Calculated properties

DFT-PBE gives Cu(AsF6)F (Imma) a ΔEf of -1.9 eV/atom.
DFT-HSE06 gives CsLuZnO₃ (Cmcm, no. 63) a calculated band-gap energy of 4.4 eV.